In2Al (C2/c, monoclinic), substitutional Cd impurity at the Al site (Cd_Al), 1 in 8 by PET-OMat-S (machine-learned potential) => substitution energy E_sub -0.2 eV
MgZnTi2O6 (R3) by HSE06 => computed band gap 5.0 eV
CaMg4La5 (P4/mmm, tetragonal), (110) face, 11.1 Å film by HISS => work function 3.0 eV
Cr2Rh3 (I4/mmm, tetragonal), neutral Cr on the Rh site (Cr_Rh) (next to 4 Cr and 8 Rh), 25-atom cell by r²SCAN => average outward movement of the atoms coordinating the defect site -0.021 Å, largest atomic shift in the host crystal 0.060 Å